{"formula": "InGaZnO4 (R3m) with La on 25% of the Zn sites (3.1×10²¹ cm⁻³)", "case": "crystal with Ga and Zn in separate layers, periodic array of neutral dopants, at the undoped r2SCAN lattice, no spin-orbit coupling", "xc": "HSE06 on r2SCAN geometries", "remark": "not checked against measurements", "band velocity renormalization v/v_undoped at the Fermi surface (corrected for Brillouin-zone folding)": 1.02, "band-unfolding weight on the Fermi surface [%]": 85, "fraction of the band's weight on lanthanum at the Fermi surface [%]": 3.7, "projected weight of the undoped band on the atom to be replaced, at the Fermi surface [%]": 2.0}
{"formula": "GaAs (F-43m) with Zn on 6.25% of the Ga sites (1.4×10²¹ cm⁻³)", "case": "periodic array of neutral dopants, at the undoped r2SCAN lattice, no spin-orbit coupling", "xc": "LAK on r2SCAN geometries", "remark": "not checked against measurements", "band velocity renormalization v/v_undoped at the Fermi surface (corrected for Brillouin-zone folding)": 0.99, "band-unfolding weight on the Fermi surface [%]": 88, "fraction of the band's weight on zinc at the Fermi surface [%]": 4.7, "projected weight of the undoped band on the atom to be replaced, at the Fermi surface [%]": 1.8}
{"formula": "SiGe:Ga (F-43m, N_Ga = 8.7×10²⁰ cm⁻³, 3.7% of Si sites)", "case": "ordered alloy, periodic array of neutral dopants, at the undoped r2SCAN lattice, no spin-orbit coupling", "xc": "HSE06 on r2SCAN geometries", "remark": "not checked against measurements", "band velocity renormalization v/v_undoped at the Fermi surface (corrected for Brillouin-zone folding)": 1.01, "band-unfolding weight on the Fermi surface [%]": 91, "fraction of the band's weight on gallium at the Fermi surface [%]": 5.5, "projected weight of the undoped band on the atom to be replaced, at the Fermi surface [%]": 1.5}
{"formula": "SiGe (F-43m) at 6.25% P occupancy of the Ge site (1.5×10²¹ P atoms per cm³)", "case": "ordered alloy, periodic array of neutral dopants, at the undoped r2SCAN lattice, no spin-orbit coupling", "xc": "r²SCAN", "remark": "not checked against measurements", "band velocity renormalization v/v_undoped at the Fermi surface (corrected for Brillouin-zone folding)": 0.98, "band-unfolding weight on the Fermi surface [%]": 94, "fraction of the band's weight on phosphorus at the Fermi surface [%]": 6.7, "projected weight of the undoped band on the atom to be replaced, at the Fermi surface [%]": 3.2}
{"formula": "Tl-doped InAs (F-43m, 5.6×10²⁰ cm⁻³, 3.12% of In sites substituted)", "case": "non-SOC calculation, ordered array of charge-neutral dopants, undoped r2SCAN+rVV10 cell parameters", "xc": "LAK on r2SCAN geometries", "remark": "not checked against measurements", "folding-corrected conduction band slope dE/dk relative to the undoped band's, at the energy one electron per dopant would fill up to": 0.98, "conduction-band spectral weight after unfolding, at the energy one electron per impurity atom would reach [%]": 89, "fraction of conduction-band weight on thallium at the level one electron per dopant would fill to [%]": 6.4, "projected weight of the undoped conduction band on the atom to be replaced, at the level one electron per dopant would reach [%]": 1.9}
{"formula": "Be-substituted ZnO (P63mc, Zn-site dopant fraction 6.25%, dopant concentration 2.6×10²¹ cm⁻³)", "case": "periodic array of neutral dopants, at the undoped r2SCAN lattice, no spin-orbit coupling", "xc": "r²SCAN", "remark": "not checked against measurements", "folding-corrected conduction band slope dE/dk relative to the undoped band's, at the energy one electron per dopant would fill up to": 0.96, "conduction-band spectral weight after unfolding, at the energy one electron per impurity atom would reach [%]": 95, "fraction of conduction-band weight on beryllium at the level one electron per dopant would fill to [%]": 1.1, "projected weight of the undoped conduction band on the atom to be replaced, at the level one electron per dopant would reach [%]": 2.6}
{"formula": "heavily Al-doped In2O3 (Ia-3) with 3.12% substitution on the In sublattice (9.5×10²⁰ cm⁻³)", "case": "periodic array of neutral dopants, site beside 6 O, at the undoped r2SCAN lattice, site symmetry -3, no spin-orbit coupling", "xc": "HSE06 on r2SCAN geometries", "remark": "not checked against measurements; another form is close in energy, and other methods may prefer it", "folding-corrected conduction band slope dE/dk relative to the undoped band's, at the energy one electron per dopant would fill up to": 0.99, "conduction-band spectral weight after unfolding, at the energy one electron per impurity atom would reach [%]": 99, "fraction of conduction-band weight on aluminum at the level one electron per dopant would fill to [%]": 0.5, "projected weight of the undoped conduction band on the atom to be replaced, at the level one electron per dopant would reach [%]": 1.7}
{"formula": "monoclinic β polymorph of Ga2O3 (C2/m) with O-site Br doping (site fraction 2.78%, dopant density 1.6×10²¹/cm³)", "case": "periodic array of neutral dopants, site beside 3 Ga (1 of them tetrahedral), at the undoped r2SCAN lattice, no spin-orbit coupling", "xc": "TASK on r2SCAN geometries", "remark": "not checked against measurements; forms that distort the whole host were lower", "band velocity renormalization v/v_undoped at the Fermi surface (corrected for Brillouin-zone folding)": 0.99, "band-unfolding weight on the Fermi surface [%]": 91, "fraction of the band's weight on bromine at the Fermi surface [%]": 1.4, "projected weight of the undoped band on the atom to be replaced, at the Fermi surface [%]": 1.4}